NaNbN2 (space group R-3m), start: r²SCAN by G0W0 from r²SCAN → minimum over k of Ec(k) − Ev(k) in r2SCAN-based G0W0 2.07 eV, smallest vertical gap minus band gap by single-shot GW on r2SCAN orbitals 0.28 eV
SnTa2Se4 (space group R3m, #160) by DFT-PBE → total magnetic moment per atom 0.0 μ_B/atom
ZnPdPt2O6 (space group Cmmm, #65) by PET-OMAD, Reuss's bound at 300 K (on a structure that the potential relaxed and DFT didn't) → Reuss-averaged bulk modulus BR at 300 K (ML potential) 204 GPa
Mg2PtBe (space group P63/mmc) by DFT-r2SCAN → formation energy from the elements -0.5 eV atom⁻¹
AuGa9 (space group R32, #155) by DFT-r2SCAN → width of the hyperbolic energy window 0.00 eV, C*ab 1, CIE 1976 lightness (L*) 92, color coordinate a* 0.00, b* value 1, minimum plasma energy over polarizations 5.29 eV
RbNaSe2 (space group P63/mmc, #194) by DFT-HSE06 → calculated minimum vertical gap between the valence and conduction bands 1.50 eV
Ca3Sc4Al5 (space group P4/mmm) by DFT-PBEsol → lowest optical phonon frequency at Γ 59 cm⁻¹, highest Γ-point phonon frequency without LO–TO splitting 281 cm⁻¹, frequency of Ca vibrating in phase with its periodic images 119 cm⁻¹
Cu5ZnAl3 (space group P-62m, #189) by DFT-r2SCAN → crystal density 6.71 g/cc, energy above the convex hull of competing phases 53 meV/atom, cohesive energy 3.69 eV atom⁻¹, D(EF) 0.25 per eV per atom